Computed values

Formula; Symmetry; Case; Functional; Remark; Result; experiment
Ti3Nb; I4/mmm, No. 139; -; MS2; doubtful: it includes the strain energy of another functional's geometry; energy relative to the Pm-3m structure 4.20 meV/atom; -
Sn3CdO4; -; isolated sheet, at the lattice parameters of Sn3ZnO4; DFT (PBEsol); doubtful; electron affinity 3.9 eV; -
InAlSb2; Cm; on the lattice of InGaSb2; DFT (PBE); doubtful; mean Fermi velocity 8.275 10⁵ m/s; -
Sr2TiIrS6; I4/m, No. 87; -; MACE-MPA-0 (machine-learned potential); -; lowest optical phonon at the zone centre (negative if imaginary) -186.8 cm⁻¹; -
Ga3AlAs4; P3m1, No. 156; external pressure of 1 GPa; HSEsol; -; calculated band gap 1.2 eV; Ga0.75Al0.25As (alloy, F-43m): band gap 1.81 eV (film, 300 K, direct, reflectivity)
HfPtSSe3; -; isolated sheet, both in-plane lattice constants changed by +3%; DFT (PBEsol); doubtful; electron affinity 4.9 eV; -
GeSnSe4; -; isolated sheet; DFT (LDA); -; ionization energy 6.0 eV; -
Cd4Zn4STe7; Cm; -; PW91; -; calculated band gap 0.6 eV; -